Calculations on the reaction MoBr4* + Si* → MoBr3* + SiBr* on Mo/Si-terminated tetragonal MoSi2(110) with r²SCAN+rVV10//rev-vdW-DF2 (remark: this method puts whole depositions too far uphill) yield a reaction energy (each species adsorbed separately) of 1.05 eV.
Calculations on HF2⁻-mediated Si–O bond scission in the SiO2 model cluster SiF3-OSiF3 in water (associative attack at 1 molar etchant, with 3 more water molecules included explicitly) with ωB97M-V/SMD//B3LYP-D4 (remark: this method missed its lab check; rough, as its top isn't a saddle; a lower path may exist) yield a gas-phase electronic part of the Gibbs energy barrier at 25 °C of -22.1 kJ/mol, a continuum solvation part of the Gibbs energy barrier at 25 °C of 18.9 kJ/mol, a zero-point part of the Gibbs energy barrier at 25 °C of 6.1 kJ/mol, a thermal enthalpy part of the Gibbs energy barrier at 25 °C of 1.6 kJ/mol and an entropic (-TΔS) part of the Gibbs energy barrier at 25 °C of 51.5 kJ/mol.
Calculations on tricarbonyl(2,3-dimethylbutadiene)ruthenium adsorbed on a full inhibitor layer of acetic acid (bound by AcOH + NH2* → C2H3O2* + NH3; 4.3 per nm²), less one molecule per cell, on non-crystalline Si3N4 with 4.3 surface NH2 and 4.3 surface NH per square nanometer (in-plane cell area 1.16 nm²) with transition-state theory on HSE06-D3(BJ)//r²SCAN+rVV10 (remark: not checked against measurements; one patch of a glass that a learned potential made; the slab has a lower form; with estimated vibrations) yield a Arrhenius activation energy of molecular desorption (250 °C) of 0.71 eV, a log10 of the rate constant of molecular desorption in s⁻¹ (150 °C) of 10.0, a log10 of the rate constant of molecular desorption in s⁻¹ (250 °C) of 11.6 and a log10 of the rate constant of molecular desorption in s⁻¹ (350 °C) of 12.7.
Calculations on the reaction [C4H9O3P]H* + MoO2Cl2 → [C4H9O3P]MoO2Cl* + HCl at a full inhibitor layer of butylphosphonic acid (bound by BuPO3H2 + OH* → PC4H10O3* + H2O; 4.7 per nm²) on a-Ta2O5 with a surface OH coverage of 4.7 per nm² (in-plane cell area 1.27 nm²) with rev-vdW-DF2//r²SCAN+rVV10 (remark: not checked against measurements; one patch of a glass that a learned potential made; the slab has a lower form) yield a transition-state energy (relative to the separated reactants) of 0.86 eV, an activation barrier (from the adsorbed state) of 1.26 eV, a reaction energy (from the separated reactants to the adsorbed products) of 0.80 eV and a reaction energy (from the separated reactants to the separated products) of 0.43 eV.
Calculations on In_{Si} in orthorhombic TiSi2 (Fddd) (a < b < c) with RPBE (remark: not checked against measurements) yield a formation energy relative to that of In's most stable site (extreme Ti-rich limit, where a native defect costs no energy) of 0.00 eV, a formation energy relative to that of In's most stable site (extreme Si-rich limit, where a native defect costs no energy) of 1.95 eV and a formation energy relative to that of In's most stable site (chemical potentials midway between their two extremes) of 0.00 eV.
With r²SCAN on r²SCAN+rVV10 geometries, we obtain for a surface O atom (bonded to Si, and to Hf of the adsorbate; 0.3 Å below the adsorbate-free surface's top heavy atom) beside the adsorbed product of the step O-Hf(NEt2)3* + NH3 → O-Hf(NH2)(NEt2)2* + HNEt2 (earlier: Hf(NEt2)4 binds at O-H and loses NEt2 as HNEt2) on α-cristobalite SiO2(101) surface with 4.9 single silanol groups per nm² (at a coverage of 0.61/nm²) (remark: the product may have lower forms) a Bader charge of O (ground state) of -1.49 e and a Bader charge of O (with the core hole, counting its charge) of -0.84 e.
With LAK + Landauer transport, we obtain for the asymmetric 61.9° grain boundary (1 -5 5)/(-7 -1 1) (Σ17) in bcc Nb (remark: the same calculation in r2SCAN missed its lab check; may depend on the cell's size) a specific resistance of 0.696 fΩ m², a mean electron reflection probability (incident from the (1 -5 5) grain) of 56.0 %, a mean electron reflection probability (incident from the (-7 -1 1) grain) of 57.3 % and a Landauer conductance per area of 0.8134 ×10¹⁵ S/m².
With r²SCAN + transition-state theory with a kT/h prefactor, we obtain for V_O near the SiO2/Si0.75Ge0.25(001) interface, Si0.75Ge0.25 strained to Si (2.0 Å into the amorphous SiO2 from interface 1, total charge 0, reaction: Si-Si + H2 → Si-H + H-Si) (remark: one path at one site in one model; may include a change elsewhere in the stack; the reactants have a lower arrangement; not checked against measurements) a log10 of the zero-point-corrected forward rate per second (at 125 °C) of -9.6 and a log10 of the zero-point-corrected forward rate per second (at 400 °C) of -0.2.
Calculations on Cu_{Ga} in wurtzite GaN (N↑ − N↓ equivalent to 2 μB at q = 0 and 1 μB at q = -1) with HISS (remark: the carrier changes its orbital on the way; such barriers missed their lab check, and real ones can be far lower) yield a classical capture barrier from the configuration-coordinate curves (electron capture at charge 0) of 1.59 eV, a Marcus capture barrier (electron capture at charge 0) of 2.16 eV and a Marcus capture barrier (hole capture at charge -1) of 0.09 eV.
Calculations on interstitial N at the MoSi2(110)/TaN(0001) coincidence interface (tetragonal MoSi2, Ta-terminated WC-type TaN) (one solute atom per 0.71 nm², with TaN strained 2.8% and 2.5% to fit a 4:9 surface-cell match at 0.1° rotation) with RPBE (remark: not checked against measurements; an idealized interface, with no sites tried inside the TaN) yield a segregation energy from an interstitial site in bulk MoSi2 (negative if bound) (most stable site) of -4.00 eV.
With ωB97M-V//ωB97X-D3(BJ), we obtain for the gas-phase dissociative electron attachment e⁻ + Se(NEtMe)(OH) → Se(OH) + NEtMe⁻ (remark: not checked against measurements) a thermochemical threshold energy at 0 K of 1.62 eV.
Calculations on the reaction CoCp(CO)2 → Co(C5H5)(CO)* + CO* (CoCp(CO)2 = dicarbonyl(cyclopentadienyl)cobalt) on bare W(110) (1.13 nm² cell, gas at 10 Pa) with transition-state theory on r²SCAN+rVV10 (remark: this method missed its lab check on sticking probabilities; an upper limit; no saddle was found) yield a log10 of the reaction probability per collision (250 °C) of 0.0.
With PBEsol on rescaled r²SCAN geometries, we obtain for the substitutional-interstitial Mg-O pair (Mg on the Al site) in cubic Al (Fm-3m) (cell with 108 lattice sites, defect–defect distance 4.39 Å, 1 bridging host atom, O 4-fold coordinated to Al) (remark: not checked against measurements; takes r2SCAN's k-mesh correction, which is too large for this functional; may not be converged with the k-mesh) a binding energy (positive if they attract) of 0.042 eV.
Calculations on ZrO2 (polar orthorhombic, No. 29) doped with Gd and Nb on 3.12% and 3.12% of the cation sites respectively (fully relaxed Zr30GdNbO64 supercell, one special quasi-random structure) with r²SCAN+rVV10 (remark: not checked against measurements) yield a mean optical permittivity of 5.09.
With r²SCAN+rVV10, we obtain for a shorted capacitor of tetragonal (P4mm) BaTiO3 (001) between Rh(001) electrodes (16 cation planes thick, ending in TiO2 below and BaO above, fcc Rh strained to fit the film, abrupt single-domain model, polarized toward the top interface, reached by spontaneous reversal from the opposite polarity) (remark: not checked against measurements) an out-of-plane electric field in the film (negative if it opposes the polarization) of 1.0 MV/cm.
Calculations on Fe_{i} in corundum-type Ga2O3 (under the most favourable growth conditions for the dopant, Δμ_Fe = 0 eV relative to the elemental phase) with r²SCAN with HSE06 band edges (remark: a lower state may be missing; not checked against measurements) yield a formation energy with Fermi level at valence band top (charge +2) of -3.67 eV and a formation energy with Fermi level at valence band top (charge +1) of 0.62 eV.
With PBEsol ΔSCF on r²SCAN+rVV10 geometries, we obtain for bare rutile SnO2(110) (remark: its lab check passed, but had no case like this) a core-level O 1s binding energy (interior line, about 6 Å deep, from the vacuum level, calibrated to one measured line) of 536.83 eV.
With ωB97M-V//ωB97X-D3(BJ), we obtain for the gas-phase dissociative electron attachment e⁻ + VCp → V⁻ + Cp (remark: not checked against measurements; unsure, as CCSD(T) disagrees) a thermochemical threshold energy at 0 K of 2.95 eV.
With DFT-r2SCAN, we obtain for an O atom (bonded to 2 In and 1 Zn; 3.89 Å from the defect) at an O vacancy (charge +2; the missing O was bonded to 1 In, 1 Ga and 1 Zn; nearest metals In at 2.6 Å, Zn at 2.9 Å and Zn at 3.4 Å) in low-density amorphous InGaZnO4 (5.24 g/cm³) (remark: not checked against measurements; a learned potential made the glass; includes a lasting rearrangement of the glass; without the cell's charged background, about 0.2 eV higher per unit of positive charge; with the core hole its sign may differ) an initial-state O 1s binding-energy shift (relative to its element's mean in the defect-free film) of -0.48 eV and an initial-state O 1s binding-energy shift (relative to the same atom without the defect) of 0.26 eV.
Calculations on C interstitial at the asymmetric 64° (8 -9 1 12)/(3 2 -5 -18) grain boundary in hcp Ru (site ranked 1 of 106 by stability with a machine-learned interatomic potential (1 = most stable), 0.8 solute atoms/nm²) with r²SCAN + Landauer transport (remark: this method missed its lab check on pure metals' clean boundaries) yield a specific resistance added to the clean boundary's of 0.016 fΩ m², a specific resistance of 0.708 fΩ m², a mean electron reflection probability (incident from the (8 -9 1 12) grain) of 54.1 %, a mean electron reflection probability (incident from the (3 2 -5 -18) grain) of 55.9 % and a Landauer conductance per area of 0.7769 ×10¹⁵ S/m².
Calculations on Ru(EtCp)2 adsorbed on TiN(111), with a full layer of O in the places of the next N (0.68 intact molecules per nm²) with r²SCAN+rVV10 (remark: not checked against measurements; an idealized termination; a bond of the surface opens) yield an adsorption energy (negative if bound) of -1.20 eV.
With ωB97X-D3(BJ), we obtain for gaseous ZnEt(NCO) (name: ethyl(isocyanato)zinc) a zero-point energy of 2.132 eV.
With HSE06 on r²SCAN geometries, we obtain for an O atom (bonded to 3 Ga; 3.54 Å from the defect) at an O vacancy (charge 0; the missing O was bonded to 3 Ga; nearest metals Ga at 1.4 Å, Ga at 1.5 Å, Ga at 2.1 Å, Ga at 3.2 Å and Ga at 3.3 Å) in amorphous GaZnO_x (Ga/Zn = 5/1) (remark: such values missed their lab check; a learned potential made the glass) a quadrupole coupling C_Q of ¹⁷O of 4.59 MHz.
With DD-PBE0, we obtain for a-InGaZnO (In:Ga:Zn = 2:1:1) with one O atom replaced by F (O site, host d(O–In) = 2.10, 2.17, 2.19, 2.38 Å, EF = E_CBM, μ = ½E(F2) and ½E(O2)) (remark: a learned potential made the glass; not checked against measurements; one site in one model) a formation energy (charge +1) of -0.30 eV.
Calculations on Cr on Cu's site at the intrinsic stacking fault on (111) in Cu (Fm-3m) with RPBE on r²SCAN geometries (remark: not checked against measurements) yield a segregation energy (on the site nearest the fault plane, negative if bound) of -0.004 eV.
Calculations on the elementary step SiH3N(CH3)2* → SiH2N(CH3)2* + H* on NiSi(111) (Ni/Si termination, CH2CHCH2 precoverage 1.7 nm⁻²) (slab cell with a surface area of 1.16 nm²) with r²SCAN+rVV10//rev-vdW-DF2 (remark: the same calculation in rev-vdW-DF2 missed its lab check on clean surfaces' barriers; it binds differently on the clean surface; the clean surface's value is doubtful) yield an energy of the transition state less that on the clean surface, both relative to the gas of 0.32 eV.
Calculations on a C atom (bonded to H, N and 2 C; one of 2 alike) of intact adsorbed SiH3(NiPr2) on Mo(110), with half a layer of O in threefold hollows (2×1) (coverage 0.89 per nm²) with r²SCAN+rVV10 (remark: at best metastable, as a reacted form is lower) yield a bond length C-H of 1.09 Å, a bond length C-N of 1.48 Å, a bond length C-C of 1.53 Å and a height above the adsorbate-free surface's top heavy atom of 3.9 Å.
Calculations on Ni_4 cluster adsorbed on bare tetragonal W2N(001) adopting the β-Mo2N structure (non-reacted adsorption configuration) with RPBE (remark: the same calculation in r2SCAN+rVV10 missed its lab check; rests on an intact structure that is metastable against reacting with the surface; the surface is metastable, as it has a lower form) yield an energy of the heaped or upright form less the flat-lying form of 1.49 eV.
Calculations on P63mc 4H-SiC with 2.78% As occupancy of the C sublattice (1.3×10²¹ cm⁻³) (neutral dopants periodically arranged on hexagonal sites (4 Si neighbors, symmetry 3m), undoped lattice constants from r2SCAN, SOC omitted) with DFT-r2SCAN (remark: the same calculation in HSE06 missed its lab check; another form is close in energy, and other methods may prefer it) yield a theoretical change in the band gap (undoped host with as many electrons in jellium) of -0.012 eV, an optical effective mass (undoped host with as many electrons in jellium) of 0.443 m_e and a unscreened plasma energy (undoped host with as many electrons in jellium) of 2.05 eV.
With RPBE, we obtain for Ir Σ5 (001) twist GB (fcc) with Si (one segregated atom for every 0.74 nm² of boundary) (remark: only its sign in r2SCAN was checked against measurements) a Rice-Wang change in the work of separation per solute atom (negative if embrittling) (solute left where the cleavage finds it) of -0.45 eV.
Calculations on the gas-phase dissociative electron attachment e⁻ + Ir(iPr-amd) → Ir + iPr-amd⁻ (iPr-amd: N,N'-diisopropylacetamidinato) with r²SCAN-D4//ωB97X-D3(BJ) (remark: not checked against measurements; includes a large, rough spin-orbit shift) yield a thermochemical threshold energy at 0 K of 1.41 eV.
Calculations on vacancy-mediated migration of Li in hexagonal WC (P-6m2) (substitutional on the W site, paired with V_W) with optB86b-vdW on r²SCAN geometries (remark: the same calculation in r2SCAN missed its lab check) yield an activation energy of diffusion at a fixed vacancy concentration of 2.45 eV.